Q: What does GGA-PBEsol give for tetragonal SrScPd2Al [I-4m2, No. 119]?
A: The average DOS within approximately ±0.2 eV of the Fermi level is 0.674 states/eV per atom, the Hill shear modulus is 22.08 GPa, the Young's modulus (Voigt–Reuss–Hill average) is 60.50 GPa, the elastic stiffness constant C11 is 96.21 GPa, the elastic stiffness constant C12 is 70.92 GPa and the elastic stiffness constant C13 is 62.69 GPa.

Task: estimate the r²SCAN+D3(BJ)-ATM result for the (010) surface of Mg2Cd2S3Se [Cm] (10.3 Å film).
Answer: E_surf 0.59 J/m²

Task: estimate the WC result for Sn substituting for Mg in MgIn8 [I4/mmm] (1 in 4) (remark: doubtful: it includes the strain energy of another functional's geometry).
Answer: energy of substitution 0.15 eV

Task: estimate the HSE result for the (11-20) rhombohedral InGa3AsSb3 surface [R3m, No. 160] (film thickness 6.5 Å).
Answer: calculated smallest direct gap 0.985 eV

Task: estimate the GGA-PBEsol result for Ti3VFe4 [P4/mmm].
Answer: elastic stiffness constant C13 136.3 GPa, elastic stiffness constant C33 377.6 GPa, elastic stiffness constant C44 77.74 GPa, maximum spin magnetic moment on a single atom 0.433 Bohr magnetons, ν_H 0.312 and polycrystalline longitudinal sound velocity 6.902 km/s

Task: estimate the LDA result for a free-standing 2D crystal of orthorhombic ZrF4 [Ccce, No. 68] (2 layers thick).
Answer: CBM depth below vacuum 4.58 eV

Task: estimate the GGA-PBEsol result for orthorhombic Ba3Mg6CuAg2In3 [Fmm2, No. 42].
Answer: average DOS within approximately ±0.4 eV of the Fermi level 0.662 states/eV per atom

Q: What does r²SCAN+rVV10 give for the (001) tetragonal Co4Ni5 surface [I4/mmm, No. 139] (film thickness 5.2 Å) (remark: doubtful: it includes the strain energy of another functional's geometry)?
A: The E_surf is 2.83 J/m².

Q: What does GGA-PBEsol give for the (100) tetragonal La2Ni2In surface [P4/mbm, No. 127] (film thickness 3.8 Å)?
A: The vacuum work function is 2.49 eV.

Task: estimate the optB88-vdW result for a free-standing 2D crystal of monoclinic Ge2SnF8 [C2/m, No. 12] (3 layers thick).
Answer: m_h* (harmonic average over directions) 3.016 m₀

Task: estimate the GGA-PBEsol result for a (10-11) film of Mn3Sn2 (about 9 Å thick) (remark: not the ground state; doubtful).
Answer: total magnetic moment per atom 0.14 μB per atom

Q: What does GGA-PBEsol give for a (010)-oriented film of FrLi2As (film thickness ~14 Å, plane indexed on the ordered lattice)?
A: The calculated band gap is 0.57 eV.

Q: What does r²SCAN give for the (010) monoclinic Sc3AsSe2 surface [C2/m, No. 12] (film thickness 11.5 Å)?
A: The E_surf is 1.25 J/m².

Task: estimate the HSEsol result for the (101) tetragonal ZnSe surface [P42/mnm, No. 136] (film thickness 10.4 Å).
Answer: CBM depth below vacuum 3.53 eV
Measurements on ZnSe (F-43m) find an electron affinity of 3.9 eV.

Task: estimate the LDA result for MgYSc4Se8 [R3m].
Answer: average DOS within approximately ±0.4 eV of the Fermi level 0.519 states/eV per atom

Q: What does r²SCAN give for the (110) tetragonal TaNb4Ru5 surface [P4/m, No. 83] (film thickness 10.1 Å)?
A: The vacuum work function is 4.06 eV.